First-principles data

Within DFT (r2SCAN), the Ti-Mo-Sn compound TiMoSn4 (space group I4/mcm) is found to have a plasma frequency of 2.64 eV, a rms Fermi velocity of 4.36 ×10⁵ m/s, a resistivity times mean free path of 35.7 ×10⁻¹⁶ Ω m², a lowest plasma frequency of 2.46 eV, a highest plasma frequency of 2.73 eV and a resistivity times mean free path along best axis of 34.7 ×10⁻¹⁶ Ω m².
the La-Mg-Zn-Ga compound LaMgZnGa2 (space group I-4m2) was studied in DFT (r2SCAN), where its plasma frequency equals 4.06 eV, its rms Fermi velocity equals 6.90 ×10⁵ m/s, its resistivity times mean free path equals 21.9 ×10⁻¹⁶ Ω m², its lowest plasma frequency equals 3.33 eV, its highest plasma frequency equals 4.38 eV and its resistivity times mean free path along best axis equals 20.5 ×10⁻¹⁶ Ω m².
Within DFT (r2SCAN), Y3NiRh2In3 (space group P-62m) is found to have a plasma frequency of 3.57 eV, a rms Fermi velocity of 4.25 ×10⁵ m/s, a resistivity times mean free path of 18.3 ×10⁻¹⁶ Ω m², a lowest plasma frequency of 2.66 eV, a highest plasma frequency of 4.90 eV and a resistivity times mean free path along best axis of 10.9 ×10⁻¹⁶ Ω m².
Within DFT (r2SCAN), La3RhIrPtSn3 (space group P-6) is found to have a plasma frequency of 2.91 eV, a rms Fermi velocity of 3.92 ×10⁵ m/s, a resistivity times mean free path of 24.5 ×10⁻¹⁶ Ω m², a lowest plasma frequency of 2.68 eV, a highest plasma frequency of 3.32 eV and a resistivity times mean free path along best axis of 17.2 ×10⁻¹⁶ Ω m².
ScMgZnSn (space group Pmmm) was studied in DFT (r2SCAN), where its plasma frequency equals 5.11 eV, its rms Fermi velocity equals 8.03 ×10⁵ m/s, its resistivity times mean free path equals 15.5 ×10⁻¹⁶ Ω m², its lowest plasma frequency equals 4.83 eV, its highest plasma frequency equals 5.47 eV and its resistivity times mean free path along best axis equals 13.2 ×10⁻¹⁶ Ω m².
Within DFT (r2SCAN), Zr3Rh4Zn (space group R-3m) is found to have a plasma frequency of 4.24 eV, a rms Fermi velocity of 3.86 ×10⁵ m/s, a resistivity times mean free path of 11.2 ×10⁻¹⁶ Ω m², a lowest plasma frequency of 4.14 eV, a highest plasma frequency of 4.29 eV and a resistivity times mean free path along best axis of 11.2 ×10⁻¹⁶ Ω m².
antiperovskite Co3GaN was studied in DFT (r2SCAN), where its plasma frequency equals 3.06 eV, its rms Fermi velocity equals 3.33 ×10⁵ m/s, its resistivity times mean free path equals 18.7 ×10⁻¹⁶ Ω m² and its spin polarisation of current equals 12 %.
Within DFT (r2SCAN), Sc6HfZr2 (space group C2/m) is found to have a plasma frequency of 2.75 eV, a rms Fermi velocity of 2.45 ×10⁵ m/s, a resistivity times mean free path of 17.4 ×10⁻¹⁶ Ω m², a lowest plasma frequency of 2.23 eV, a highest plasma frequency of 3.12 eV and a resistivity times mean free path along best axis of 13.7 ×10⁻¹⁶ Ω m².
Within DFT (r2SCAN), the Nb-V-Ru compound Nb2VRu9 (space group P4/mmm) is found to have a plasma frequency of 6.87 eV, a rms Fermi velocity of 4.95 ×10⁵ m/s, a resistivity times mean free path of 5.62 ×10⁻¹⁶ Ω m², a lowest plasma frequency of 5.89 eV, a highest plasma frequency of 7.31 eV and a resistivity times mean free path along best axis of 5.00 ×10⁻¹⁶ Ω m².
the Ti-Pd-Sn compound Ti3Pd4Sn2 (space group P-3m1) was studied in DFT (r2SCAN), where its plasma frequency equals 2.53 eV, its rms Fermi velocity equals 3.12 ×10⁵ m/s, its resistivity times mean free path equals 25.2 ×10⁻¹⁶ Ω m², its lowest plasma frequency equals 1.83 eV, its highest plasma frequency equals 2.82 eV and its resistivity times mean free path along best axis equals 20.9 ×10⁻¹⁶ Ω m².
Within DFT (r2SCAN), the Ti-V-W compound TiVW6 (space group P4/mmm) is found to have a plasma frequency of 6.77 eV, a rms Fermi velocity of 7.48 ×10⁵ m/s, a resistivity times mean free path of 8.71 ×10⁻¹⁶ Ω m², a lowest plasma frequency of 6.68 eV, a highest plasma frequency of 6.94 eV and a resistivity times mean free path along best axis of 8.64 ×10⁻¹⁶ Ω m².
Within DFT (r2SCAN), LaCuGe (lanthanum copper germanide) (space group P6_3/mmc) is found to have a plasma frequency of 1.86 eV, a rms Fermi velocity of 3.85 ×10⁵ m/s, a resistivity times mean free path of 62.5 ×10⁻¹⁶ Ω m², a lowest plasma frequency of 1.02 eV, a highest plasma frequency of 2.16 eV and a resistivity times mean free path along best axis of 48.3 ×10⁻¹⁶ Ω m².